Computed values

- Sc3MgPtP5 in P63mc: r2SCAN+rVV10 formation energy -1.23 eV/atom
- HgNiSe2 in I212121: r2SCAN+rVV10 formation energy -0.20 eV/atom
- PdCuC in P1: r²SCAN formation energy -0.04 eV/atom
- Sc2Ge2TeF13 in P21/c: r2SCAN+rVV10 formation energy -3.17 eV/atom
- YScHfSe5 in C2: r2SCAN+rVV10 formation energy -1.86 eV/atom
- Cs5Ge2TeS6 in C2/m: r²SCAN formation energy -1.11 eV/atom
- CuMo6Te8 in P-1, no spin: r²SCAN formation energy -0.22 eV/atom
- CuSc2O3(TeO3) in P-1: r2SCAN+rVV10 formation energy -2.38 eV/atom